* amorphous SiO2 surface with 4.1 OH nm⁻², etch step (*O)3SiF + H2O(g) → (*O)2SiF(OH) + *OH (H2O breaking the Si-O back bond), initial bond lengths at one Si site: Si–F 1.58 Å, Si–O 1.60, 1.61, 1.64 Å, cell area 1.45 nm²: HSE06-D3(BJ)//r2SCAN+rVV10 (remark: r2SCAN+rVV10 missed its lab check on barriers; a higher saddle may lie on the way; one patch of a glass that a learned potential made; one site of one small amorphous model; the reference surface relaxed to a lower form; the surface is metastable, as it has a lower form) activation barrier (from the adsorbed state) 1.28 eV, transition-state energy (relative to the separated reactants) 0.63 eV, reverse barrier 2.09 eV
* Si(111) with a single hydrogen atom chemisorbed on each first-layer silicon atom, etch step (*Si)GeH2F → *SiF + GeH2(g) (GeH2 leaving), 1.15 nm² slab model: HSE06-D3(BJ)//r2SCAN+rVV10 (remark: r2SCAN+rVV10 missed its lab check on barriers; the products lie above the transition state; the saddle covers only part of the step) activation barrier 1.59 eV, overall barrier (largest rise from any state to a later one, desorption included) 1.75 eV